First-principles data

HSE06 run on monoclinic CsAuClF₂ (C2/m, No. 12) finished: calculated band-gap energy = 2.8 eV
PBEsol run on Fe2CoPtNi2 (P4mm), -0.8% biaxial strain in the (110) plane finished: cell volume per atom = 12 Å^3/atom
HSE06 run on orthorhombic Zr₂VSi₂Ge (Cmmm, No. 65) finished: cell volume per atom = 17 Å^3/atom
PBEsol run on tetragonal AgRh₂Si (P4/mmm, No. 123) finished: bulk modulus K = 199 GPa
r2SCAN run on orthorhombic MgHf₂Pt₂ (Immm, No. 71) finished: cell volume per atom = 19 Å^3/atom
LDA run on rhombohedral In₄PNSb₂ (R3m, No. 160) finished: cell volume per atom = 26 Å^3/atom
SOGGA run on rhombohedral SnZrCl₆ (R-3, No. 148), uniaxial strain ε = +1.6% along [0001] finished: lowest ω_opt(Γ) (< 0 if imaginary) = 52.02 cm⁻¹
PBEsol run on TaSc2Ru3 (P4/mmm), on the lattice of TaTi2Ru3 finished: calculated band-gap energy = 0.0 eV
HSE06+D3(BJ) run on hexagonal HgP₂ (P6₃/mmc, No. 194), pressurized to 4 GPa finished: lowest ω_opt(Γ) (< 0 if imaginary) = 22.88 cm⁻¹
BLYP+SOC run on orthorhombic PtNO₂F₆ (Cmmm, No. 65), pressurized to 6 GPa (remark: doubtful: the run may have ended in a false, metastable or unconverged electronic or spin state) finished: net magnetization = 0.0 μB per atom
PBEsol run on orthorhombic MoCu (Pmmn, No. 59) finished: ρ0λ within the basal plane = 9.502 10⁻¹⁶ Ω m², ρλ product along [001] = 13.08 10⁻¹⁶ Ω m²
PET-OMAD-S (machine-learned potential) run on tetragonal Cd₂AgGaTe₄ (I-42m, No. 121) finished: C44 = 21.95 GPa, polycrystalline Poisson's ratio ν (Hill average) = 0.335, isotropic aggregate VP = 3.324 km s⁻¹, polycrystalline shear wave velocity = 1.654 km s⁻¹, elastic Debye temperature θD = 173.9 K